Compound & Symmetry & System & Method & Remark & Result \\
\hline
an adatom of H on free-standing monolayer 2H-WS2 & - & - & DFT-HSE06 & the same atoms are lower as another defect; such values missed their lab check & transition level above valence band (+1/0) 1.27 eV; transition level below conduction band (+1/0) 1.09 eV; transition level relative to the vacuum level (+1/0) -4.84 eV \\
TiSi2 & #70 & vacancy-mediated Ag diffusion, on Si's site, paired with a vacancy of Si, axes a < b < c & DFT-r2SCAN & not checked against measurements; activation energies built on it missed their lab check & migration barrier (within the (001) plane) 1.03 eV; upper bound on the migration barrier (in all three dimensions) 1.25 eV; top of the highest hop in which the guest moves (above the lowest guest-vacancy pair) 0.81 eV \\